DFT results

CeLaTa2S2 (space group P4mm) was studied in PBE, where its lattice constant a equals 3.895 Å, its lattice constant c equals 9.519 Å, its density equals 8.108 g/cm³, its mean distance to the nearest neighbour equals 2.764 Å and its mean distance from S to its 5 nearest neighbours equals 2.806 Å.